Simulation summary

Ga2Al3PSb4 (space group R3m, no. 160), biaxially strained by +2% in the (0001) plane, cell otherwise fixed
functional: r2SCAN
mean distance to the nearest neighbour: 2.604 Å
shortest distance from Ga to its first shell of neighbours: 2.664 Å
longest distance from Ga to its first shell of neighbours: 2.670 Å

cubic sodium thioantimonate
functional: LDA
Poisson's ratio (Hill average): 0.332
longitudinal speed of sound in a polycrystal: 3.838 km/s
transverse speed of sound in a polycrystal: 1.926 km/s
elastic Debye temperature: 231.7 K

GeBi2SeTe3, 2D slab
functional: HSE06
theoretical band gap: 0.45 eV

Hf2TiC3 (space group P2/m, no. 10), biaxially strained by -3.6% in the (001) plane
functional: PBE
remark: doubtful: it includes the strain energy of another functional's geometry
energy relative to the unstrained cell: 88.65 meV/atom

Lu2GaScO6 (space group P-6m2), +3% uniaxial strain along [1-100]
functional: vdW-DF2
hole mass (harmonic mean over directions): 1.357 m_e

stannite Cu2HgGeS4 (space group I-42m, no. 121)
functional: revPBE
remark: doubtful: the gap is so narrow that the bands may be crossed or inverted
theoretical smallest direct gap: 0.121 eV
experimental value: Cu2HgGeS4 (high-temperature orthorhombic, Pmn21): band gap = 1.6 eV

Pb2SnTiO6 (space group Pmm2, no. 25)
functional: LAK
theoretical band gap: 2.90 eV

Co2CuAl2 (space group I4/mmm, no. 139)
functional: revPBE
density of states within about 0.2 eV of the Fermi level: 0.717 states/eV per atom
spin polarisation near the Fermi level: -53.06 %
largest spin moment on one atom: 1.260 μB